{"formula": "tetragonal Tc2CaSi2", "sg": "I4/mmm, no. 139", "xc": "PBEsol", "formation energy [eV per atom]": -0.5}
{"formula": "orthorhombic ordered ZnTe0.75S0.25", "sg": "Pmn2_1, no. 31", "xc": "r²SCAN+rVV10", "volume [Å³ per atom]": 26}
{"formula": "triclinic MnPO4·6H2O", "sg": "P1, no. 1", "xc": "r2SCAN", "volume [Å³ per atom]": 8}
{"formula": "monoclinic Tc2MnCaO6", "sg": "Pc, no. 7", "xc": "r²SCAN+U", "net magnetic moment [μB per atom]": 0.0}
{"formula": "rhombohedral Co2Na5F12", "sg": "R3, no. 146", "xc": "r²SCAN+U", "volume [Å³ per atom]": 13}
{"formula": "UAu2Al2", "sg": "P4/nmm", "xc": "r2SCAN", "calculated band gap [eV]": 0.0}
{"formula": "cubic Ti3MgCN3", "sg": "Pm-3m, no. 221", "xc": "r2SCAN", "net magnetic moment [μB per atom]": 0.0}
{"formula": "orthorhombic manganese difluoride", "sg": "Pnma, no. 62", "experiment": "MnF2 (P42/mnm): formation enthalpy = -2.7464 eV/atom (298 K)", "xc": "r²SCAN+U+rVV10", "formation energy [eV per atom]": -2.9}
{"formula": "antifluorite Be2B", "sg": "Fm-3m", "experiment": "shear modulus = 130 GPa (ceramic, contains BeO and BeB2 impurities, some porosity)", "xc": "PBE", "shear modulus [GPa]": 113, "Young's modulus [GPa]": 270}
{"formula": "trigonal SrEuC2O6", "sg": "P3m1, no. 156", "xc": "r2SCAN", "remark": "the magnetic order is undecided", "largest atomic moment [μB]": 6.79, "magnetisation [T]": 0.63, "lead of parallel spins over the best other order [meV per magnetic atom]": 0.0}
{"formula": "HfTa2W2C5", "sg": "R-3m", "case": "no spin", "xc": "r2SCAN", "volume [Å³ per atom]": 11}
{"formula": "trigonal Bi2Cs3I6Cl3", "sg": "P-3m1, no. 164", "experiment": "optical gap = 2.07 eV", "xc": "HSE06", "calculated least direct gap [eV]": 2.79}
{"formula": "hexagonal PtPuAs", "sg": "P6_3/mmc, no. 194", "xc": "r2SCAN", "density [g/cm³]": 13.47, "energy above competing phases [meV/atom]": -115, "cohesive energy [eV/atom]": 5.14, "states at Fermi level [per eV per atom]": 0.04}
{"formula": "hexagonal ReScC2", "sg": "P6_3/mmc, no. 194", "case": "element: Re", "xc": "r2SCAN", "mean screening shift of Re 4f7/2 [eV]": 0.35}
{"formula": "cubic Be4CuCo", "sg": "F-43m, no. 216", "xc": "r2SCAN", "formation energy [eV per atom]": -0.1}
{"formula": "Co2P4O13", "sg": "P21/m", "xc": "r²SCAN+U", "volume [Å³ per atom]": 12}
{"formula": "ThUB8", "sg": "Cmmm", "xc": "PBE", "net magnetic moment [μB per atom]": 0.0}
{"formula": "Ruddlesden-Popper Sr2HfO4", "sg": "I4/mmm", "xc": "r2SCAN", "calculated band gap [eV]": 4.3}
{"formula": "hexagonal V4CN3", "sg": "P6_3/mmc, no. 194", "xc": "r2SCAN", "density [g/cm³]": 6.22, "energy above competing phases [meV/atom]": 67, "cohesive energy [eV/atom]": 6.18, "states at Fermi level [per eV per atom]": 0.36}
{"formula": "Sr3SiO", "sg": "Pnma", "xc": "PBE", "density [g/cm³]": 3.91, "energy above competing phases [meV/atom]": -10, "cohesive energy [eV/atom]": 3.82}
{"formula": "tetragonal V2Cs6Br5F7", "sg": "P4mm, no. 99", "xc": "r²SCAN+U", "net magnetic moment [μB per atom]": 0.0}
{"formula": "Mn2FeWO6", "sg": "P1", "xc": "r²SCAN+U", "largest atomic moment [μB]": 4.17, "magnetisation [T]": 0.00, "lead of parallel spins over the best other order [meV per magnetic atom]": -31}
{"formula": "cubic CuTlCs2F6", "sg": "Fm-3m, no. 225", "xc": "r2SCAN", "lead of parallel spins over the best other order [meV per magnetic atom]": -56}
{"formula": "hexagonal RuUSb", "sg": "P-62m, no. 189", "xc": "PBE", "volume [Å³ per atom]": 21}
{"formula": "TaNi2Be", "sg": "Fm-3m", "xc": "r2SCAN", "shear modulus [GPa]": 9, "Young's modulus [GPa]": 28}
{"formula": "cubic SrBa2SeO6", "sg": "Fm-3m, no. 225", "xc": "HSE06", "formation energy [eV per atom]": -2.1}
{"formula": "triclinic Ag2TeBr4", "sg": "P-1, no. 2", "xc": "r²SCAN+rVV10", "net magnetic moment [μB per atom]": 0.0}
{"formula": "monoclinic strontium hydroxyfluoride", "sg": "Cm, no. 8", "xc": "DD-r²SCANH with spin-orbit coupling", "calculated band gap [eV]": 9.5}
{"formula": "tetragonal Tl3Sc7", "sg": "I4/mmm, no. 139", "xc": "a learned potential, on a structure that the potential relaxed and DFT didn't", "volume by a learned potential, on a structure that it relaxed and DFT didn't [Å³ per atom]": 23.44, "formation energy by a learned potential, on a structure that it relaxed and DFT didn't [eV per atom]": -0.289, "energy above rivals by a learned potential, on a structure that it relaxed and DFT didn't [meV per atom]": 51}
{"formula": "tetragonal Ag2RbPS4", "sg": "I-42m, no. 121", "xc": "HSEsol", "formation energy [eV per atom]": -0.6}
{"formula": "cubic ThCs2Cl6", "sg": "Fm-3m, no. 225", "experiment": "ThCs2Cl6 (P-3m1): formation enthalpy = -508.7 kcal/mol (298 K, solution calorimetry)", "xc": "PBE", "formation energy [eV per atom]": -2.2}
{"formula": "cubic distrontium silicide", "xc": "r2SCAN", "density [g/cm³]": 3.04, "energy above competing phases [meV/atom]": 6, "cohesive energy [eV/atom]": 3.21}